DFT results

| Formula | Case | Method | Remark | ⁷¹Ga quadrupolar coupling constant C_Q [MHz] |
|---|---|---|---|---|
| amorphous Ga-Zn oxide (Ga:Zn = 2:1) | Ga atom (bonded to 4 O; 3.99 Å from the defect) at interstitial H (charge -1; as H on metal; nearest metals Ga at 1.6 Å, Ga at 2.5 Å, Ga at 2.9 Å, Ga at 3.0 Å and Ga at 3.2 Å) | LAK on r²SCAN geometries | such values missed their lab check; a learned potential made the glass; usually not the lowest form at this charge | 13.6 |
| amorphous In-Ga oxide (In:Ga = 1:2) | Ga atom (bonded to 5 O at 1.83 to 2.00 Å), defect-free, quenched sample 4 | LAK on r²SCAN geometries | such values missed their lab check; a learned potential made the glass | -14.0 |